Calculated properties

crystal & symmetry & case & method & remark & result & expt. \\
\hline
Ne & Fm$\bar{3}$m, cubic & - & r2SCAN+D3(BJ) & - & electron band mass 0.76 m0 & Ne (solid, Fm-3m): electron mass 0.5 m_e (from Wannier series of CH3I impurity, impurity exciton spectra) \\
Hf$_4$ZrN$_4$ & I4/m, tetragonal & -0.5% biaxial strain in the (001) plane & PET-MAD-S 1.6 (machine-learned potential) & - & volume per atom 13 Å3/atom & - \\
Re$_3$Si & Fm$\bar{3}$m, cubic & on the lattice of Ti3Si & HSE & - & calculated band gap 0.0 eV & - \\
scheelite-type BaWO4 & I41/a & +2.25% shear strain between [001] and [110] & optB88-vdW & doubtful & electron band mass 1.55 m0 & - \\
YAlTa$_2$O$_8$ & I$\bar{4}$, tetragonal & - & r²SCAN & - & hole conductivity effective mass (directional harmonic mean) 1.911 m0 & - \\
PdAu5Zn4 & Cmmm & on the lattice of PdAu5Cu4 & PET-OMat-S (machine-learned potential) & - & bulk elastic modulus 169 GPa & - \\
Mo$_2$WMn$_6$Si$_3$ & C2/m, monoclinic & - & AM05 & doubtful: it includes the strain energy of another functional's geometry & ΔE$_f$ -0.4 eV per atom & - \\
Cs$_2$Ca$_2$AsSb & P4mm, tetragonal & on the lattice of Cs2Sr2AsSb & SCAN+rVV10 & - & hole conductivity effective mass (directional harmonic mean) 2.164 m0 & - \\
Pb$_3$Cd$_2$Sn$_3$S$_8$ & Cm, monoclinic & - & PET-OMAD-S (machine-learned potential) & without LO-TO splitting & maximum zone-center phonon frequency (no LO-TO splitting) 236 cm-1 & - \\
Mn$_2$PtPdNi$_4$ & Pmm2, orthorhombic & - & LDA & - & DOS near E$_F$ (about ±0.2 eV) 1.137 states/eV per atom; DOS spin polarization near E$_F$ 5.73 %; largest on-site spin moment 3.442 Bohr magnetons & - \\
Sn$_4$CSi$_3$ & Amm2, orthorhombic & -0.5% biaxial strain in the (001) plane & OFR2 & - & DOS near E$_F$ (about ±0.2 eV) 0.093 states/eV per atom & - \\
Cd$_2$SSe & - & sheet & GGA-PBEsol & - & ΔE$_f$ -0.4 eV per atom & - \\
SrPdP & P6$_3$/mmc, hexagonal & - & TM & - & ΔE$_f$ -1.0 eV per atom & - \\
C$_8$H$_{24}$In$_2$N$_2$ & P2$_1$/c, monoclinic & - & r2SCAN+D4 & - & volume per atom 10 Å3/atom & - \\
SiO$_2$ & P6$_3$22, hexagonal & - & TM & - & electron band mass 0.58 m0 & SiO2 (amorphous): electron mass 0.5 m_e (film, tunnelling effective mass, thermally grown thin oxide, Fowler-Nordheim tunnelling) \\
In2Ge2Te7 & C2/m & - & GGA-PBEsol & - & theoretical density 5.351 g/cc; nearest-neighbor distance averaged over all atoms 2.792 angstrom; unit-cell edge length a 13.57 angstrom; c 8.584 angstrom; lattice angle β of the conventional cell 127.8 °; d$_{avg}$ (Te site to first-shell neighbours) 2.846 angstrom & - \\
Al6N5Sb & R3 & - & r²SCAN & - & calculated smallest valence-to-conduction band gap at the same k-point 1.786 eV & - \\
Ag2CoSiTe4 & I-42m & +0.8% biaxial strain in the (001) plane & GGA-PBEsol & - & volume per atom 28 Å3/atom & - \\
VTiNbS$_6$ & Cm, monoclinic & -2.25% uniaxial strain along [010], other dimensions held & rev-vdW-DF2 & - & nearest-neighbor distance averaged over all atoms 2.402 angstrom; smallest first-neighbour distance of titanium 2.395 angstrom; d$_{max}$ from Ti to its first coordination shell 2.478 angstrom & - \\
Nb$_2$Re$_7$ & P$\bar{3}$m1, trigonal & on the lattice of V2Re7 & sX-LDA & - & calculated band gap 0.0 eV & - \\
Rh$_6$CuNiAl$_4$ & I4/mmm, tetragonal & +2.4% biaxial strain in the (001) plane, other dimensions held & GGA-PBEsol & - & nearest-neighbor distance averaged over all atoms 2.583 angstrom; smallest first-neighbour distance of aluminum 2.566 angstrom; d$_{max}$ from Al to its first coordination shell 3.070 angstrom & - \\
HfS$_2$ & Pca2$_1$, orthorhombic & - & HSE & - & theoretical density 6.893 g/cc; nearest-neighbor distance averaged over all atoms 2.516 angstrom; unit-cell edge length a 6.343 angstrom; lattice parameter b 6.027 angstrom; c 6.116 angstrom; d$_{avg}$ (S site to first-shell neighbours) 2.598 angstrom & HfS2 (P-3m1): density 6.03 g/cm³ \\
Sn$_4$GeTe$_5$ & I4/mmm, tetragonal & +3% uniaxial strain along [001], other dimensions held & MS0 & - & calculated band gap 0.0 eV & - \\
BaHfN$_2$ & P4/nmm, tetragonal & - & HSE & - & ΔE$_f$ -1.5 eV per atom & - \\
Nb$_8$Ru & I4/mmm, tetragonal & - & PET-MAD-S 1.6 (machine-learned potential) & - & lowest optical phonon frequency at Γ (imaginary shown as negative) 105.9 cm-1 & - \\
SrBi$_2$TiO$_6$ & R3, rhombohedral & at 6 GPa & TPSS & - & hole conductivity effective mass (directional harmonic mean) 2.523 m0 & - \\
LaFCl2 & P63/mmc & +1.6% biaxial strain in the (0001) plane, other dimensions held & SevenNet-l3i5+D3(BJ) (machine-learned potential) & - & E(ε) − E(0) 5.530 meV/atom; average in-plane normal stress (+ tensile, − compressive) 2.238 GPa & - \\
IrPtCo$_6$Si$_4$ & Pm, monoclinic & +1% biaxial strain in the (001) plane & GGA-PBEsol & - & volume per atom 11 Å3/atom & - \\
Hf3Co2Ir2Si5 & Pmm2 & - & MACE-MPA-0 (machine-learned potential) & - & ΔE$_f$ -0.7 eV per atom & - \\
Pb$_2$FeBiO$_6$ & Fm$\bar{3}$m, cubic & - & LAK & - & largest on-site spin moment 4.122 Bohr magnetons & - \\
Ti2TaNbCo4Al4 & Cm & +1.5% biaxial strain in the (001) plane & r²SCAN & - & unit-cell edge length a 5.946 angstrom; lattice parameter b 8.635 angstrom; c 6.701 angstrom; theoretical density 7.061 g/cc; nearest-neighbor distance averaged over all atoms 2.482 angstrom; smallest first-neighbour distance of tantalum 2.607 angstrom & - \\
GeInSbTe4 & Cm & on the lattice of GeBiSbTe4 & r2SCAN+rVV10 & - & calculated band gap 0.0 eV & - \\